When Ba3CaMn4O12 in R32 is calculated with r²SCAN, the maximum atom-resolved spin moment is 3.000 Bohr magnetons. When SnCdSeTe in R3m is calculated with DFT-LDA, the atomic volume is 26.0 A^3/atom. We ran PBE+D3(BJ) on tetragonal bismuth(III) oxychloride in P4/nmm and found that its lowest optical phonon frequency at Γ (imaginary shown as negative) is 69.65 1/cm and its mean electronic dielectric constant ε$_{∞}$ is 6.152. We ran HSE06@PBE on Sn2SiGeO8 in Pmmm (-0.5% biaxial strain in the (001) plane) and found that its calculated E$_{gap}$ is 2.99 eV. When Si$_{2}$GeC in P$\bar{4}$m2 (-0.8% uniaxial strain along [110]) is calculated with GFN1-xTB (tight binding), the density of states within about 0.2 eV of the Fermi energy is 0.110 states/eV per atom, the strain energy is 0.436 meV atom⁻¹ and the uniaxial tensile stress (negative in compression) is -0.984 GPa. We ran HSE on scandium indium yttrium nitride (Sc$_{4}$In$_{3}$YN$_{8}$) in Pm and found that its calculated direct band gap is 2.091 eV. We ran GFN1-xTB (tight binding) on tin germanide (Sn$_{3}$Ge$_{5}$) in P$\bar{4}$3m and found that its G$_{VRH}$ is 24.12 GPa, its VRH Young's modulus is 64.61 GPa, its C11 is 92.15 GPa, its C12 is 54.67 GPa, its C44 is 28.55 GPa and its isotropic Poisson ratio (VRH) is 0.340. We ran r²SCAN+rVV10 on Ge$_{2}$Y$_{2}$Te$_{5}$ in P$\bar{3}$m1 and found that its calculated E$_{gap}$ is 0.98 eV.